* O vacancy with added S near the amorphous La2O3/amorphous SiO2 interface, 0.5 Å into the amorphous La2O3 from interface 1: HSE06 (remark: one site in one model; a metastable level; includes a wider rearrangement of the stack; its depth differs with its charge; this method missed its lab check) thermodynamic charge-state transition energy (-1/-2) measured from the valence band top of amorphous La2O3 2.94 eV
* near-interface oxygen vacancy in a-La2O3/a-HfO2, 0.5 Å into the amorphous La2O3 from interface 1, at a site bonded to 1 Hf + 3 La: HISS (remark: one site in one model; the glass itself may hold the carrier; the same calculation in HSE06 missed its lab check) thermodynamic charge-state transition energy (0/-1) measured from the valence band top of amorphous La2O3 4.88 eV, thermodynamic charge-state transition energy (-1/-2) measured from the valence band top of amorphous La2O3 5.16 eV